* IrSi (iridium monosilicide) (space group Pnma, #62), Ni_i diffusion, lattice parameters b < a < c: PBEsol on r2SCAN geometries (remark: not checked against measurements) energy barrier for migration parallel to [010] 1.84 eV, migration barrier in all three dimensions 2.56 eV, dissolution energy of Ni at the rate-limiting saddle point (reference: bulk nickel) 2.54 eV
* lone calcium atom on a free-standing one-layer 1T-PtSe2 membrane with two Se vacancies, one in each face and as near each other as possible, relaxed adsorption geometry: r2SCAN+rVV10 (remark: this method missed its lab check) distance from the sheet's mid-plane 1.82 Å
* Ti2CN (space group I41/amd, #141), Sn diffusion via vacancies, ordered compound, not a random alloy, X_Ti–V_Ti pair (X = migrating atom): optB86b-vdW on r2SCAN geometries (remark: the same calculation in r2SCAN missed its lab check) diffusion activation energy at constant vacancy concentration 4.04 eV
* m-HfO2(001)/a-SiO2 heterostructure, O vacancy (charge 0; 4.9 Å into the amorphous SiO2 from the interface; nearest its centre are Si at 1.3 Å, Si at 1.4 Å and O at 2.2 Å) in a stack: PBEsol on HSE06 geometries (remark: atoms' shifts narrowly missed their lab check; one small model of the interface) initial-state contribution to the defect-induced O 1s binding-energy shift of an atom 2.7 Å from the defect's center -0.05 eV, initial-state contribution to the defect-induced O 1s binding-energy shift of an atom 3.2 Å from the defect's center -0.05 eV, initial-state contribution to the defect-induced O 1s binding-energy shift of an atom 3.4 Å from the defect's center 0.06 eV, initial-state contribution to the defect-induced Si 2p binding-energy shift of an atom 3.4 Å from the defect's center 0.06 eV, initial-state contribution to the defect-induced Si 2p binding-energy shift of an atom 3.5 Å from the defect's center 0.06 eV, initial-state contribution to the defect-induced O 1s binding-energy shift of an atom 3.7 Å from the defect's center -0.10 eV
* anatase titanium dioxide (space group I41/amd, #141), Cr at the Ti position, charge -1, spin 3/2, about D2d symmetry, nucleus: O with 2 Ti at 1.90 to 1.91 Å and 1 Cr at 1.98 Å, 1.98 Å from the atom with the most spin, mean of 2 alike: HSE ¹⁷O A-tensor eigenvalue of smallest magnitude -0.70 MHz, ¹⁷O HFC principal value Aii (second largest in magnitude) 1.41 MHz, largest-magnitude principal value of the ¹⁷O hyperfine tensor 4.13 MHz, core contribution to the ¹⁷O Fermi contact term 0.08 MHz
* In3AlAs4 (space group P-43m, #215), Pd at the In position, ordered alloy, under the most favorable growth conditions for the defect, Δμ_Pd = -0.78 eV and Δμ_In = -0.57 eV relative to the elemental phases: r2SCAN+rVV10 with HSE06 band edges (remark: not checked against measurements) defect formation energy of the +1 charge state for EF at the valence band edge 1.98 eV, defect formation energy of the -1 charge state for EF at the valence band edge 2.77 eV, defect formation energy of the -2 charge state for EF at the valence band edge 4.04 eV, defect formation energy of the -3 charge state for EF at the valence band edge 5.73 eV
* clean Ge(111)-2×2 with adatoms, reaction Al(CH3)3(g) → Al(CH3)2* + CH3* (dissociative adsorption; Al(CH3)2 goes to the Ge rest atom and CH3 to the Ge adatom) at an adatom and the nearest rest atom (bare Ge and bare Ge), 1.66 nm² cell: RPBE//r2SCAN+rVV10 (remark: r2SCAN+rVV10 missed its lab check on barriers) activation energy from the adsorbed state 0.48 eV, ETS relative to separated reactants 0.39 eV, reverse reaction barrier 0.69 eV
* rocksalt magnesium oxide, pair made of Sc at the Mg position and Ti at the Mg position, charge +1, spin 1, about C2v symmetry, nucleus: O with 5 Mg at 2.10 to 2.13 Å and 1 Ti at 2.13 Å, 2.13 Å from the atom with the most spin, mean of 2 alike: HSE ¹⁷O A-tensor eigenvalue of smallest magnitude 1.91 MHz, ¹⁷O HFC principal value Aii (second largest in magnitude) 2.72 MHz, largest-magnitude principal value of the ¹⁷O hyperfine tensor -3.33 MHz, core contribution to the ¹⁷O Fermi contact term 0.63 MHz
* (0001)-oriented wurtzite Al0.67Sc0.33N between shorted (110)-oriented molybdenum electrodes, 8 cation planes thick, ordered alloy with zigzag chains of the rarer cation, bcc Mo strained to fit the film, abrupt single-domain model, with W in place of the metal of the electrode's first plane at its top interface, polarized away from the top interface: LDA on r2SCAN+rVV10 geometries (remark: not checked against measurements) ΔΦB,n,top relative to the unmodified interface -0.04 eV
* Hf2Si2O5N2 glass, reaction Hf-O + NH3 → Hf-NH2 + H-O of one molecule with one Hf-O bond, one representative reaction site, r(Hf–O) = 2.03 Å, first shell of attacked Hf: 5 O + 1 N, of leaving O: 1 Si + 2 Hf, at 84° and 131° from the O–Hf bond: rev-vdW-DF2 on r2SCAN+rVV10 geometries (remark: barely checked against measurements; a learned potential made the glass; other bonds change too; probably about 0.2 eV too low, to judge by coupled cluster on molecules; the search is unsure in glasses with a metal; includes the molecule's move from another atom, where it may react more easily; the attacked bond doesn't fully break) ETS − E(lowest state of the molecule beside the bond) 1.64 eV
* missing C atom near the SiO2/4H-SiC(1-100) interface, 2.1 Å inside the 4H-SiC as measured from interface 2, site with 4 bonds to Si: HISS (remark: one site in one model; the defect moves or rebonds away from this site; the same calculation in HSE06 missed its lab check) spacing of the (q/q−1) and (q+1/q) charge transition levels, U_eff = ε(q/q−1) − ε(q+1/q), at q = +1 0.75 eV, spacing of the (q/q−1) and (q+1/q) charge transition levels, U_eff = ε(q/q−1) − ε(q+1/q), at q = 0 0.25 eV
* hydroxylated (-111) face of monoclinic-phase HfO2 with singly coordinated OH at 2.3 nm⁻² and bridging OH at 2.3 nm⁻², band of the symmetric C-H stretch of CH3 bonded to C (one mode per cell) at the reacting site after the step O-H* + AlEt3 → O-AlEt2* + C2H6, simulation cell of 1.3 nm²: r2SCAN+rVV10 (remark: such values missed their lab check in r2SCAN+rVV10; the product may have lower forms) ν̃_harm 2969 cm⁻¹, anharmonic frequency (Morse estimate) 2836 cm⁻¹, harmonic vibrational frequency upon H-to-D isotopic substitution 2135 cm⁻¹
* fluorinated β-Ga2O3(010), with 11.6 F per nm², ligand transfer F* + PCl3 → Cl* + PFCl2, which hands Cl to a top Ga atom (originally bonded to 3 F and 2 O), 1.37 nm² cell: r2SCAN+rVV10 (remark: the surface is metastable, as it has a lower form) interatomic Cl-Ga distance in the activated complex (bond made by the reaction) 2.24 Å, interatomic P-F distance in the activated complex (bond made by the reaction) 2.26 Å, P-Cl separation at the saddle point (bond broken in the reaction) 2.55 Å, lower bound for the TS imaginary mode (magnitude) 53 cm⁻¹
* adsorbate-free Ta(110), surface Ta atom (bonded to 2 H and 10 Ta; level with the adsorbate-free surface's top heavy atom; one of 2 alike) beside reacted SiH3(NiPr2) (split into C6H14NSi (on Ta) and 3 × H (on Ta)), adsorbate coverage of 0.81 per nm²: PBEsol ΔSCF on r2SCAN+rVV10 geometries (remark: its lab check passed, but had no case like this; other products may be lower) Ta 4f7/2 binding energy (referenced to the Fermi level, calibrated to one measured line) 22.02 eV, XPS chemical shift of Ta 4f7/2 from the substrate component 0.45 eV
* bulk solid CaF2 (space group Fm-3m), etch reaction CaF2(s) + pyridine(g) → CaF2(py)(g) (py = pyridine): r2SCAN+rVV10 ΔE_rxn per atom removed (overall reaction) 3.52 eV
* zincite (zinc oxide), Os at the Zn position, charge +1, spin 3/2, about Cs symmetry, nucleus: Os with 5 O at 1.96 to 2.25 Å, part of the defect and with the most spin: DD-PBE0 on HSE06 geometries (remark: transition-metal guests' couplings missed their lab check; the ground state is unsure; the orbital term is left out, and may be large; the isotropic part lacks core polarization) Os-189 anisotropic HFCC b (A∥ = a + 2b) 32.1 MHz